DFT results

Crystal  Space group  Case  Theory  Remark  Result
AlV3Nb2  P6_3/mmc, No. 194  -  PBEsol  without LO-TO splitting  highest-frequency Γ mode without LO–TO splitting 421 cm⁻¹
NbTaP2  Pm, No. 6  -  PBEsol  -  mean density of states in a window of roughly ±0.4 eV centred on E_F 0.496 states/eV per atom; ΔH_mix relative to TaP (Cmcm) and NbP (Cmcm) -0.882 meV per atom
Cr5V4  C2/m, No. 12  -  SevenNet-l3i5 (machine-learned potential)  -  mean atomic volume 12.3 Å³/atom
Cu3Sc2  I4/mmm, No. 139  -  HSE06  -  theoretical energy gap 0.00 eV
BaBi2O4  C2/m  -  MS0  -  CBM effective mass 0.42 m₀
Si4CGe3  P3m1  Sn substituting for C, 1 in 4  optPBE-vdW  -  mean density of states in a window of roughly ±0.4 eV centred on E_F 0.159 states/eV per atom
Ga4PAs2Sb  Pm, No. 6  Se dopant on an As site (Se_As) (site 1 of 2), substitution level 1/8  r²SCAN  -  lattice parameter along the a axis 7.062 Å; unit cell dimension b 4.078 Å; c-axis lattice parameter 7.028 Å; average bond length at the dopant site (4 nearest neighbors) 2.587 Å; volume change per atom 1.357 %
SrBi2O6  P63/mcm  (10-11) surface, 6.6 Å film  HISS  -  theoretical minimum direct band gap 3.319 eV